## uncovered (111) face of platinum, C atom (in C5O5W; bonded to O and W; C-O 1.13 Å, C-W 2.04 Å) of the adsorbed product of the step W(CO)6 → W(CO)5* + CO*, surface coverage 0.94 nm⁻²
PBEsol ΔSCF on r²SCAN+rVV10 geometries results
remark: its lab check passed, but had no case like this; the program warned about the relaxation's electronic state; the product may have lower forms; a charge-transfer final state, so the main line may lie higher
C 1s BE (vs. EF, one-point calibration to experiment): 285.98 eV

## uncovered (110) face of tungsten, C atom (bonded to 2 H and 2 C) of intact adsorbed Si(nPr)Cl3, surface coverage 0.88 nm⁻²
PBEsol ΔSCF on r²SCAN+rVV10 geometries results
remark: its lab check passed, but had no case like this; at best metastable, as a reacted form is lower
C 1s BE (vs. EF, one-point calibration to experiment): 285.15 eV